WMo₃S₂Se₆ (No. 156), neutral selenium vacancy (site 4 of 6), 36-atom cell, from the pure elements | PET-MAD-S 1.6+D3(BJ) (machine-learned potential) | formation energy E_f: 2.84 eV
Ti2PtNiSi2 (Pmc21), neutral Ti-on-Pt antisite, 24-atom cell | PBE | avg. 1NN radial relaxation around the defect (+ outward, − inward): -0.003 Å | largest displacement of a host atom: 0.086 Å
delafossite PtCoO₂, (112̄0)-oriented surface, 7.0 Å film | PBEsol | E_surf: 1.81 J/m2
Li₂CdCl₄ (No. 227) | PBEsol | static relative permittivity: 8.4